{"formula": "wurtzite AlN", "sg": "P63mc", "case": "Ca on Al's site next to Y on Al's site, charge +1, spin 1, about Cs symmetry", "xc": "r2SCAN on HSE06 geometries", "combined contribution of all aluminum atoms to the net spin magnetisation [electrons]": -0.01, "combined contribution of all calcium atoms to the net spin magnetisation [electrons]": 0.10, "combined contribution of all nitrogen atoms to the net spin magnetisation [electrons]": 1.91, "combined contribution of all yttrium atoms to the net spin magnetisation [electrons]": 0.00}
{"formula": "alpha-Al2O3", "sg": "R-3c", "case": "C on O's site next to Zr on Al's site, charge 0, spin 1/2, about C1 symmetry", "xc": "DD-PBE0 on HSE06 geometries", "combined contribution of all aluminum atoms to the net spin magnetisation [electrons]": 0.02, "combined contribution of all carbon atoms to the net spin magnetisation [electrons]": 0.74, "combined contribution of all oxygen atoms to the net spin magnetisation [electrons]": 0.15, "combined contribution of all zirconium atoms to the net spin magnetisation [electrons]": 0.08}